r2SCAN+rVV10 run on a free-standing (100) film of 8 cation layers cut from anatase (I41/amd) TiO2, 2×1 cell, with 3 × (O added as a peroxide) on each face per 72 Å² cell (remark: not checked against measurements) finished: change from the bulk in the spacing between cation layers 1 and 2 (counted from the surface, mean of both faces) = -9.3 %, change from the bulk in the spacing between cation layers 2 and 3 (counted from the surface, mean of both faces) = 6.4 %, change from the bulk in the spacing between cation layers 3 and 4 (counted from the surface, mean of both faces) = -4.8 %, change from the bulk in the spacing between cation layers 4 and 5 (counted from the surface, mean of both faces) = 4.5 %
r2SCAN+rVV10 run on free-standing 4-cation-layer film of hexagonal P-3m1 La2O3 with (0001) faces, orientation referred to a 3.9 Å × 3.9 Å × 6.1 Å cell, 2×2 periodic cell, after adsorption of 3 HF per 53 Å² on each face (remark: not checked against measurements; the film left that phase as it relaxed, and what it became depends on the search; the phase may yet survive in DFT) finished: change from the bulk in the spacing between cation layers 1 and 2 (counted from the surface, mean of both faces) = 11.3 %, change from the bulk in the spacing between cation layers 2 and 3 (counted from the surface, mean of both faces) = 1.9 %
r2SCAN+rVV10 run on unsupported (11-20) slab of corundum-type α-Ga2O3 (space group R-3c) containing 4 cation layers, indices defined for lattice constants 5.0, 5.0, 13.4 Å, nothing adsorbed (remark: this method missed its lab check) finished: change from the bulk in the spacing between cation layers 1 and 2 (counted from the surface, mean of both faces) = 3.5 %, change from the bulk in the spacing between cation layers 2 and 3 (counted from the surface, mean of both faces) = 0.5 %
r2SCAN+rVV10 run on free-standing HfO2 slab (parent phase: tetragonal P42/nmc, orientation: (101), cation layers: 5), indexed in a 3.6 × 3.6 × 5.2 Å basis, double-sided H2O adsorption, 5 per side per 45 Å² cell (remark: not checked against measurements; it may have no barrier to the lower form; only metastable) finished: change from the bulk in the spacing between cation layers 1 and 2 (counted from the surface, mean of both faces) = 1.5 %, change from the bulk in the spacing between cation layers 2 and 3 (counted from the surface, mean of both faces) = 0.8 %
r2SCAN+rVV10 run on freestanding (101)-oriented rutile GeO2 (P42/mnm) film 6 cation layers thick, 2×1 supercell, 2 NH3 adsorbed on each surface per 46 Å² cell (remark: not checked against measurements) finished: change from the bulk in the spacing between cation layers 1 and 2 (counted from the surface, mean of both faces) = -1.0 %, change from the bulk in the spacing between cation layers 2 and 3 (counted from the surface, mean of both faces) = 0.4 %, change from the bulk in the spacing between cation layers 3 and 4 (counted from the surface, mean of both faces) = -0.1 %
r2SCAN+rVV10 run on unsupported 5-cation-layer slab model of the (111) surface of cubic fluorite CeO2 (Fm-3m), 3 HF(ads) per side per cell, cell area 51 Å² (remark: not checked against measurements) finished: change from the bulk in the spacing between cation layers 1 and 2 (counted from the surface, mean of both faces) = 0.2 %, change from the bulk in the spacing between cation layers 2 and 3 (counted from the surface, mean of both faces) = 0.0 %
r2SCAN+rVV10 run on freestanding (100)-oriented antipolar Pbca Hf0.5Zr0.5O2 thin film with a thickness of 6 cation layers, 10.0 × 5.2 × 5.1 Å cell setting, Hf/Zr ordered in alternate layers, 1 excess O bound as peroxide per 27 Å² of each surface (remark: not checked against measurements) finished: change from the bulk in the spacing between cation layers 1 and 2 (counted from the surface, mean of both faces) = 10.4 %, change from the bulk in the spacing between cation layers 2 and 3 (counted from the surface, mean of both faces) = -0.3 %, change from the bulk in the spacing between cation layers 3 and 4 (counted from the surface, mean of both faces) = 0.6 %
r2SCAN+rVV10 run on a free-standing (010) film of 9 cation layers cut from θ (C2/m) Al2O3, indexed on a 11.8 × 2.9 × 5.6 Å cell, bare (remark: this method missed its lab check) finished: change from the bulk in the spacing between cation layers 1 and 2 (counted from the surface, mean of both faces) = 13.9 %, change from the bulk in the spacing between cation layers 2 and 3 (counted from the surface, mean of both faces) = -3.3 %, change from the bulk in the spacing between cation layers 3 and 4 (counted from the surface, mean of both faces) = 1.6 %, change from the bulk in the spacing between cation layers 4 and 5 (counted from the surface, mean of both faces) = -0.4 %